{"formula": "In3AlP2As2", "sg": "C2", "xc": "DFT (PBEsol)", "calculated lowest direct band-gap energy E_dir [eV]": 0.645}
{"formula": "Ag2Cu3NiIn2", "sg": "R3m", "case": "at 3 GPa", "xc": "DFT (PBE)", "volume [Å³/atom]": 15}
{"formula": "AgAu4Sn", "sg": "P-6m2", "xc": "DFT (PBEsol)", "E_form [eV per atom]": -0.1}
{"formula": "L21 MnFe2Al", "case": "+2.4% uniaxial strain along [110], other dimensions held", "xc": "DFT (PBEsol)", "remark": "not the ground state", "calculated band gap Eg [eV]": 0.0}
{"formula": "InSn3", "sg": "Fm-3m", "xc": "r2SCAN meta-GGA", "electronic density of states near the Fermi level (within about 0.2 eV) [states/eV per atom]": 0.573, "mean Fermi speed [10⁵ m/s]": 11.01}
{"formula": "Cd6S5Se", "sg": "P3m1", "xc": "PET-MAD-S 1.6 (machine-learned potential)", "E_form [eV per atom]": -0.8}
{"formula": "La2FeAlO6", "sg": "R-3", "case": "+3% biaxial strain in the (0001) plane", "xc": "DFT (PBEsol)", "remark": "doubtful", "calculated band gap Eg [eV]": 0.0}
{"formula": "AlBN2", "sg": "P3m1", "xc": "DFT (PBE)", "lowest q = 0 optical phonon frequency ν_opt (minus sign if imaginary) [cm⁻¹]": 304.1, "mean high-frequency relative permittivity": 4.912}
{"formula": "Ga3AlN4", "sg": "R-3m", "case": "+1.5% biaxial strain in the (0001) plane, other dimensions held", "xc": "DFT (PBE)", "effective mass of electrons [m0]": 0.25}
{"formula": "Hf4Al2CN", "sg": "P-3m1", "case": "-2.4% biaxial strain in the (0001) plane", "xc": "DFT (PBE)", "a-axis lattice constant [Å]": 3.164, "unit cell dimension c [Å]": 14.56, "density [g/cm^3]": 10.44, "mean nearest-neighbour (NN) spacing [Å]": 2.417, "shortest Al–X distance (X in the first shell) [Å]": 2.958, "distance from Al to its farthest first-shell neighbor [Å]": 3.164}
{"formula": "CsCl-type MnZn", "xc": "MS2", "electronic density of states near the Fermi level (within about 0.4 eV) [states/eV per atom]": 0.445, "largest local spin magnetic moment μ_spin [Bohr magnetons]": 3.676, "experimental value": "Mn0.50Zn0.50 (alloy, β1, CsCl type, Pm-3m): ordered moment = 3.4 μB (for Mn, canted, total Mn moment, neutron diffraction)"}
{"formula": "GeSi7C7Sn", "sg": "P3m1", "case": "-1% uniaxial strain along [0001]", "xc": "DFT (PBE)", "calculated band gap Eg [eV]": 0.0}
{"formula": "GaTe", "case": "atomically thin sheet, on the lattice of GaSe", "xc": "r2SCAN meta-GGA", "electron affinity χ [eV]": 3.5}
{"formula": "Ge2Ga2Te5", "sg": "R3m", "case": "+0.75% biaxial strain in the (0001) plane", "xc": "DFT-LDA", "remark": "doubtful", "electronic density of states near the Fermi level (within about 0.2 eV) [states/eV per atom]": 0.265}
{"formula": "MgZnO2", "sg": "Cm", "case": "+1% biaxial strain in the (010) plane", "xc": "DFT (PBEsol)", "strain energy per atom [meV per atom]": 1.044, "mean biaxial stress (tension positive) [GPa]": 1.758}
{"formula": "GeZrO4", "sg": "P21/m", "case": "+1% uniaxial strain along [010]", "xc": "DFT (PBE)", "strain energy per atom [meV per atom]": 0.507, "longitudinal stress in uniaxial tension (+) or compression (−) [GPa]": 1.636}
{"formula": "Pb2F2ClBr", "sg": "P4mm", "xc": "DFT (PBE)", "volume [Å³/atom]": 22}
{"formula": "Hf4CN3", "sg": "I4/mmm", "case": "at 8 GPa", "xc": "r2SCAN meta-GGA", "electronic density of states near the Fermi level (within about 0.2 eV) [states/eV per atom]": 0.238}
{"formula": "NbWTaSi6", "sg": "I4mm", "xc": "PET-OMat-S (machine-learned potential)", "stiffness matrix element C44 [GPa]": 163.3, "Voigt-Reuss-Hill Poisson ratio ν_VRH": 0.211, "polycrystalline P-wave velocity [km s⁻¹]": 6.682, "transverse elastic wave velocity in the polycrystal [km s⁻¹]": 4.045, "ΘD (elastic) [K]": 547.0}
{"formula": "LaPd3B", "sg": "Pm-3m", "case": "at 16 GPa", "xc": "DFT (PBEsol)", "electronic density of states near the Fermi level (within about 0.2 eV) [states/eV per atom]": 0.901}
{"formula": "InYO3", "sg": "P3m1", "xc": "MACE-MPA-0+D3(BJ) (machine-learned potential)", "E_form [eV per atom]": -2.7}
{"formula": "Ge2Sc2Te5", "sg": "P-3m1", "case": "P-3m1 order with 0% unlike pairs", "xc": "PET-OMat-S (machine-learned potential)", "remark": "doubtful: it includes the strain energy of another functional's geometry", "energy per atom referenced to the P-3m1-ordered phase with 29% unlike pairs [meV per atom]": 58.70}
{"formula": "ZrSSe", "sg": "P3m1", "xc": "optB88-vdW", "calculated lowest direct band-gap energy E_dir [eV]": 1.209}
{"formula": "MoO3", "sg": "Cmcm", "case": "+2.4% uniaxial strain along [001]", "xc": "rev-vdW-DF2", "strain energy per atom [meV per atom]": 6.005, "longitudinal stress in uniaxial tension (+) or compression (−) [GPa]": 6.477}
{"formula": "CoIrCuAl", "sg": "I-4m2", "xc": "DFT (PBEsol)", "E_form [eV per atom]": -0.2}
{"formula": "w-BN", "sg": "P63mc", "case": "+1% biaxial strain in the (11-20) plane", "xc": "DFT (PBEsol)", "strain energy per atom [meV per atom]": 3.558, "mean biaxial stress (tension positive) [GPa]": 10.01}
{"formula": "AlBr3", "case": "atomically thin sheet, on the lattice of IrBr3", "xc": "HSEsol", "calculated lowest direct band-gap energy E_dir [eV]": 5.325}
{"formula": "Al4PAs3", "sg": "Pmm2", "xc": "DFT (PBE)", "calculated band gap Eg [eV]": 1.3}
{"formula": "HfTaNbZrO8", "sg": "Cmm2", "case": "+3% uniaxial strain along [100], other dimensions held", "xc": "revPBE", "remark": "doubtful", "electronic density of states near the Fermi level (within about 0.4 eV) [states/eV per atom]": 0.508}
{"formula": "LaAu", "sg": "Cmcm", "case": "at 1 GPa", "xc": "DFT (PBE)", "electronic density of states near the Fermi level (within about 0.2 eV) [states/eV per atom]": 0.716, "mean Fermi speed [10⁵ m/s]": 4.430}
{"formula": "Ruddlesden-Popper Ba2SnO4", "sg": "I4/mmm", "case": "+3% biaxial strain in the (001) plane", "xc": "rigid-ion Morse (force field)", "remark": "without LO-TO splitting", "highest phonon wavenumber at q = 0 (without LO–TO splitting) [cm⁻¹]": 589}
{"formula": "Cd2SeTe", "sg": "R-3m", "case": "on the lattice of Sn2SeTe", "xc": "DFT-LDA", "remark": "without LO-TO splitting", "highest phonon wavenumber at q = 0 (without LO–TO splitting) [cm⁻¹]": 105}